| formula | space group | theory | result |
|---|---|---|---|
| CuAuGa₂O₄ | P6̄m2 | r2SCAN shifted to the HSE06 gap | real part of the refractive index at 589 nm with the electric field perpendicular to c 2.65; n_c(589 nm) 2.22 |
| Sc₆OsO₁₂ | R3̄ | r2SCAN shifted to the HSE06 gap | real part of the refractive index at 589 nm with the electric field perpendicular to c 2.30; n_c(589 nm) 2.35 |
| NaPbCuS₂ | P2/c | r2SCAN shifted to the HSE06 gap | n (λ = 589 nm, E at 27° to c) 2.63; refractive index along the b axis at 589 nm 2.64; refractive index at 589 nm in a direction 14° from the a axis 2.76 |
| BiSbS₃ | Pnma | r2SCAN shifted to the HSE06 gap+SOC | refractive index along the a axis at 589 nm 4.34; refractive index along the b axis at 589 nm 4.34; n_c(589 nm) 3.80 |